Calculated properties

We ran DFT-PBEsol on NiCoBaAs2 [I-4m2] and found that its enthalpy of formation is -0.64 eV/atom.
When GeAs2S2Te2 [R3m] is calculated with rVV10, the enthalpy of formation is -0.13 eV/atom.
We ran PET-OMat-S (machine-learned potential) on Al6WTi [P4/mmm] and found that its enthalpy of formation is -0.28 eV/atom.
We ran rSCAN on RuRhCo2 [P3m1] (remark: doubtful: it includes the strain energy of another functional's geometry) and found that its enthalpy of formation is 0.10 eV/atom.
We ran DFT (LDA) on Ti2HfPb3O9 [Cm] (remark: doubtful: it includes the strain energy of another functional's geometry) and found that its enthalpy of formation is -2.68 eV/atom.
We ran DFT-PBE on Ge2ZrHfO6 [P4/mmm] and found that its enthalpy of formation is -2.06 eV/atom.
We ran r²SCAN+rVV10 on AlGa5P6 [R3] and found that its enthalpy of formation is -0.54 eV/atom.
When Ni4GeSi3 [Pm] is calculated with PET-OMat-S (machine-learned potential), the enthalpy of formation is -0.42 eV/atom.
We ran DFT-PBE on YScN2 [P4/mmm] and found that its enthalpy of formation is -1.74 eV/atom.
When rock-salt MgTe (initial structure: P3221) is calculated with PET-MAD-S 1.6+D3(BJ) (machine-learned potential), the enthalpy of formation is -1.02 eV/atom. Measurements on MgTe (wurtzite, P63mc) find a formation enthalpy of -209.2 kJ/mol (298 K).
We ran LAK on SnSiO4 [R-3m] (remark: doubtful: it includes the strain energy of another functional's geometry) and found that its enthalpy of formation is -2.25 eV/atom.
We ran WC on scheelite HfGeO4 (remark: doubtful: it includes the strain energy of another functional's geometry) and found that its enthalpy of formation is -2.80 eV/atom.
When YNbO4 [P-4m2] is calculated with PW91 (remark: doubtful: it includes the strain energy of another functional's geometry), the enthalpy of formation is -3.01 eV/atom.
When NbTi2O6 [P-3m1] is calculated with r²SCAN+D3(BJ)-ATM (remark: doubtful: it includes the strain energy of another functional's geometry), the enthalpy of formation is -2.94 eV/atom.
When In4NiLi [I4/mcm] is calculated with DFT-PBE, the enthalpy of formation is -0.16 eV/atom.
We ran DFT (LDA) on SnTiSr2O6 [P4/mcc] (remark: doubtful: it includes the strain energy of another functional's geometry) and found that its enthalpy of formation is -3.08 eV/atom.